Simulation summary

Formula	Space group	System	Theory	Remark	Heat of formation [eV per atom]
Ru2Si	Fm-3m	-	DFT-PBEsol	-	-0.10
Ni2KSe2	No. 139	-	vdW-DF-cx	-	-0.53
Cu4FeV	No. 65	-	DFT (LDA)	doubtful: it includes the strain energy of another functional's geometry	0.06
Pb5Ba3O8	No. 107	-	DFT (r2SCAN)	-	-1.82
Hg2MgTe3	No. 44	-	PET-MAD-S 1.6 (machine-learned potential)	-	-0.50
CuNaBrI	No. 156	-	hybrid DFT (HSE06)	-	-1.03
Fe2V3Nb3	No. 69	Fmmm-ordered, unlike-pair fraction 50%	RPA@r2SCAN	-	0.02
GaRhNbLi	No. 216	-	DFT (r2SCAN)	-	-0.58